In2Zn3Ge3N8 (Pc, monoclinic) | DFT (r2SCAN) | static permittivity: 11.0
ε-TiO | r2SCAN+rVV10, from the Fermi surface | mean plasma frequency: 1.93 eV
Cd7K2 (P-3m1, trigonal) | DFT (r2SCAN) | energy of formation: -0.07 eV per atom
W3SnNa4O12 (Cc, monoclinic), gap: G0W0 | the Bethe-Salpeter equation (on r2SCAN's bands) | binding energy of the lowest singlet exciton by the Bethe-Salpeter equation: 1.158 eV | height of the first bright exciton above the lowest singlet: 0.000 meV | separation of the lowest singlet from the first that isn't dark: 0.000 meV | total oscillator strength of the first bright exciton: 0.53 per nm³ | best-polarised oscillator strength of the first bright exciton: 1.6 per nm³ | height of the lowest singlet exciton above the lowest triplet: 331.5 meV